Computed values

According to HSE06 + SOC, free carriers (electrons) in CdZn4Te4Se (No. 44) has a Seebeck coefficient at 900 K (doping 1e+18 per cm³) of -373 μV/K, a Seebeck coefficient at 900 K (doping 1e+19 per cm³) of -189 μV/K and a Seebeck coefficient at 900 K (doping 1e+20 per cm³) of -84 μV/K.

According to r2SCAN + SOC, CaRh2Ge2 (No. 139) (remark: The undoped crystal's own electrons and holes change the coefficient by 10 μV/K or more up to 10²¹ per cm³ at 300 K, up to 10²¹ at 600 K and up to 10²¹ at 900 K, and the second set's often at heavier doping and lower temperature too. Those values hang on the overlap, and on giving electrons and holes the same relaxation time. HSE06 gives these bands no gap) has a undoped conductivity over relaxation time (a, 300 K) of 300 ×10¹⁸ per Ω m s, a undoped conductivity over relaxation time (a, 600 K) of 300 ×10¹⁸ per Ω m s, a undoped conductivity over relaxation time (a, 900 K) of 300 ×10¹⁸ per Ω m s, a undoped conductivity over relaxation time (c, 300 K) of 560 ×10¹⁸ per Ω m s, a undoped conductivity over relaxation time (c, 600 K) of 560 ×10¹⁸ per Ω m s and a undoped conductivity over relaxation time (c, 900 K) of 550 ×10¹⁸ per Ω m s.

According to r2SCAN, ZnBeGe2N4 (No. 82) has a percent change of axes for 1 percent of volume (a) of 0.36 and a percent change of axes for 1 percent of volume (c) of 0.29.

According to r2SCAN, BiScO3 (No. 148) (for T = 300 K) has a lattice thermal conductivity of 2.5 W/(m K), an isotopically pure lattice thermal conductivity of 2.5 W/(m K), a lattice thermal conductivity in 100 nm grains of 2.1 W/(m K), a lattice thermal diffusivity of 1.0 mm²/s, an isochoric heat capacity of 2.50 MJ/(m³ K) and a heat capacity weighted anharmonic linewidth percent of frequency of 6.4.